{"compound": "Sc3Zn2InO8", "space_group": "Cm, no. 8", "system": "(010) biaxial strain, ε = +1%", "method": "DFT (PBE)", "harmonic average of the effective mass of holes over crystal directions [m₀]": 1.362, "strain energy E_s [meV/atom]": 1.459, "mean in-plane stress (negative in compression) [GPa]": 2.023}
{"compound": "LiCuS", "space_group": "P63/mmc", "system": "+1% biaxial strain in the (0001) plane", "method": "r2SCAN meta-GGA", "remark": "without LO-TO splitting", "highest Γ-point phonon frequency [cm^-1]": 359}
{"compound": "h-tungstia", "space_group": "P6/mmm, no. 191", "method": "WC", "structural energy difference relative to the P4/nmm form [meV/atom]": 16.00}
{"compound": "V7Ir3Pt18", "space_group": "P-3m1", "method": "DFT (PBE)", "cell volume per atom [Å³ per atom]": 14.9}
{"compound": "cupric tungstate", "space_group": "P-1, no. 2", "system": "+1% strain along the [010] axis, no transverse cell relaxation", "method": "DFT (PBE)", "average nearest-neighbor distance [Å]": 1.872, "d_min(O–first shell) [Å]": 1.795, "longest O bond length in the first coordination shell [Å]": 2.045}
{"compound": "HfTi2VO8", "space_group": "Pmmm, no. 47", "method": "revTPSS", "max. atomic spin moment m_s [μ_B]": 0.985}
{"compound": "Li2InPb", "space_group": "Fm-3m, no. 225", "method": "r2SCAN meta-GGA", "remark": "doubtful", "DOS near E_F (about ±0.2 eV) [states/eV per atom]": 0.295, "average v_F [10⁵ m/s]": 12.40}
{"compound": "CuBi", "space_group": "R-3m, no. 166", "method": "r2SCAN meta-GGA", "DOS near E_F (about ±0.2 eV) [states/eV per atom]": 0.453, "average v_F [10⁵ m/s]": 12.22}